First-principles data

DFT-r2SCAN predicts that the (010) CuMn2Ti3P6O24 surface [No. 1] (remark: may be polar) has a surface energy of 0.67 J/m².
DFT-r2SCAN gives Ho2O2Se [No. 139] (remark: 4f moments left out) a net magnetic moment of 0.00 μB per atom.
DFT-HSE06 predicts that ZrYNaS4 [No. 10] has a calculated band gap of 2.00 eV.
DFT-r2SCAN predicts that CaTiGeO5 [C2/c] has a volume of 12.1 Å³ per atom.
DFT-r2SCAN gives the (31-2) surface of Sr2Mg3H10 [C2/m] a surface energy of 0.60 J/m².
evGW0 predicts that TaWO5 [P-1] has a calculated band gap of 1.38 eV.
DFT-r2SCAN predicts that MgNa2Br4 [No. 65] has a shear modulus of 11 GPa and a Young's modulus of 27 GPa.
r²SCAN+U predicts that V4SrO8 [No. 12] has a bulk modulus of 83 GPa.